Computed values

scandium(III) sulfide (C2/m, monoclinic) (-1.5% axial strain in the [010] direction) was studied in DFT (r2SCAN), where its static relative permittivity equals 18.3.
Br₂Cl₄InLiNa₂ (P1, triclinic) (uniaxially strained by +1.6% along [100], zero transverse strain) was studied in DFT (r2SCAN), where its static relative permittivity equals 6.8.
Within DFT (PBEsol), AuN₂P (I-42d, tetragonal) (remark: doubtful) is found to have a static relative permittivity of 16.9.
BiBr₆CsMg (P312, trigonal) was studied in SOGGA, where its static relative permittivity equals 7.6.
Within r²SCAN+D3(BJ), Sr6ZrO8 (Fm-3m) is found to have a static relative permittivity of 13.3.
Within DFT (r2SCAN), AlPSi (Cm, monoclinic) is found to have a static relative permittivity of 10.4.
Sr3Ti2SnO9 (P-3m1) was studied in DFT (PBEsol), where its static relative permittivity equals 127.8.
Within DFT (PBEsol), CsCaP (P4/nmm) (at 4 GPa) is found to have a static relative permittivity of 11.0.
Zn4InGaO7 (P63/mmc) was studied in DFT (PBEsol) (remark: doubtful), where its static relative permittivity equals 11.2.
Within DFT (PBEsol), Cd₃Mg₂Te₅ (I-4m2, tetragonal) (+1.6% axial strain in the [100] direction) (remark: doubtful) is found to have a static relative permittivity of 10.0.
sphalerite (zinc sulfide) (shear strain of +2.25% between the [110] and [001] directions) was studied in r²SCAN+D3(BJ)-ATM, where its static relative permittivity equals 8.4. Measurements on unstrained ZnS (sphalerite, F-43m) find a static permittivity of 8.3 (mineral).
Within r²SCAN+D3(BJ)-ATM, CaIO₆Tl (P312, trigonal) is found to have a static relative permittivity of 11.6.
Within DFT (PBEsol), Ag₃HfNaSe₄ (P-43m, cubic) is found to have a static relative permittivity of 7.3.
LiNbOsPb (F-43m, cubic) was studied in N12 (remark: doubtful), where its static relative permittivity equals 48.0.
CaSe₄Sr (P2/c, monoclinic) was studied in DFT (PBEsol), where its static relative permittivity equals 16.2.
Within DFT (r2SCAN), Br₄I₂Rb₂Te (C2/m, monoclinic) is found to have a static relative permittivity of 8.1.
Within DFT (PBEsol), RaSSrTe (R3m, rhombohedral) (in the unit cell of BaSrSTe) is found to have a static relative permittivity of 12.4.
AlLiSe₄Zn₂ (I-4, tetragonal) was studied in DFT (r2SCAN), where its static relative permittivity equals 8.3.
Within DFT (PBEsol), Rb2ThAu2Se4 (C2/m) (on the lattice of Rb2ThAu2Te4) (remark: doubtful) is found to have a static relative permittivity of 14.2.
Al₃As₅Ga₂ (Cm, monoclinic) (pressurized to 4 GPa) was studied in DFT (PBEsol), where its static relative permittivity equals 12.3.
Within DFT (PBEsol), BiOSe (I4/mmm, tetragonal) (remark: doubtful) is found to have a static relative permittivity of 54.1.
MgSe₃Zn₂ (P3m1, trigonal) was studied in DFT (PBEsol), where its static relative permittivity equals 9.3.
Within DFT (r2SCAN), CaAl2Te4 (P4/nbm) (+0.5% biaxial strain in the (001) plane) is found to have a static relative permittivity of 13.3.
hafnium tetrafluoride (Fdd2, orthorhombic) was studied in DFT (r2SCAN), where its static relative permittivity equals 8.5.
Within DFT (PBEsol), LaO₆Sr₂Ta (R-3, rhombohedral) is found to have a static relative permittivity of 42.3. Experimentally, Sr(La0.5Ta0.5)O3 (alloy, P21/c) has a static permittivity of 27.1 (ceramic, at 8.4 GHz).
Ruddlesden-Popper Ba₂O₄Zr was studied in DFT (PBEsol), where its static relative permittivity equals 46.3.
Within DFT (PBEsol), Ge₂HgO₆Zn (R3, rhombohedral) (remark: doubtful) is found to have a static relative permittivity of 22.5.
Within DFT (PBEsol), CdO₂Rb₂ (Ibam, orthorhombic) (in the unit cell of Rb₂ZnO₂) is found to have a static relative permittivity of 10.6.
Within SOGGA, AsFTe (P6₃mc, hexagonal) is found to have a static relative permittivity of 111.7.
Within DFT (PBEsol), GaLuO₃ (R32, rhombohedral) is found to have a static relative permittivity of 17.6.
Within DFT (r2SCAN), BiCa₄ISe₂ (I4/mmm, tetragonal) is found to have a static relative permittivity of 16.5.
Cs₂H₄Pd (P4₂/mnm, tetragonal) (+3.6% axial strain in the [001] direction) was studied in DFT (PBEsol), where its static relative permittivity equals 6.3.